DFT results

At the r2SCAN+D3(BJ) level, HfTi2Te6 (P-31m, no. 162) shows a formation energy of -0.9 eV per atom.

According to r2SCAN, the point defect V_{Sr}^× in SrInP (P3m1, no. 156) (27-atom supercell) (remark: doubtful) has a total magnetic moment per cell of 0.250 μ_B and a maximum site-projected spin moment of 0.030 μ_B.

At the SOGGA level, Zn substituting for As in Ag2AlAsS4 (P1) (1 in 4) shows a substitution energy E_sub of -1.2 eV.

At the OFR2 level, Br substituting for As in NiAs-type AlAs (P63/mmc) (1 in 24) shows a DOS near E_F (about ±0.4 eV) of 0.161 states/eV per atom.

According to BEEF-vdW, a neutral Rb-on-Ag antisite in Rb2AgCrCl6 (Fm-3m) (40-atom cell) has a total magnetic moment per cell of 12 μ_B and a maximum site-projected spin moment of 2.912 μ_B.

At the HSE12 level, Mg7Pt2Au2 (Imm2) shows a DOS near E_F (about ±0.4 eV) of 0.258 states/eV per atom.

At the r2SCAN level, the point defect Sb_{Ti} in ZrTi2N4 (Cmcm, no. 63) (12.5% Sb-doped) shows a lattice parameter along the a axis of 2.995 Å, a b lattice parameter of 9.851 Å, a lattice parameter c of 10.01 Å, a ⟨d_NN⟩ (dopant site, 6-fold coordination) of 2.103 Å and a relative change in volume per atom of 1.677 %.

At the LDA (VWN) level, the point defect Au_{Ru} in Ta2CrRu (Fm-3m, no. 225) (1/8 substitution) shows a DOS near E_F (about ±0.4 eV) of 0.538 states/eV per atom.

At the MACE-MPA-0 (machine-learned potential) level, V4SO7 (Imm2, no. 44) (middle dopant pair) shows an energy change ΔE on forming the pair from isolated defects of -0.839 eV.

At the HSE06 level, the point defect B_{C} (next to 3 Mo and 1 Ta) in TaMoSiC3 (P3m1, no. 156) (1/12 substitution) shows a substitution energy E_sub of 0.4 eV.

According to rev-vdW-DF2, MnNiSe4 (C2/m, no. 12) has a D_calc of 6.272 g/cm³, a nearest-neighbor distance averaged over all atoms of 2.417 Å, a lattice parameter along the a axis of 12.10 Å, a b lattice parameter of 3.538 Å, a lattice parameter c of 6.164 Å and a ∠(a, c) of the conventional cell of 120.5 deg.

At the MACE-MPA-0+D3(BJ) (machine-learned potential) level, Br substituting for S (next to 1 Pt and 2 Sn) in Sn2PtS6 (C2/m) (1 in 18) shows a substitution energy E_sub of -0.1 eV.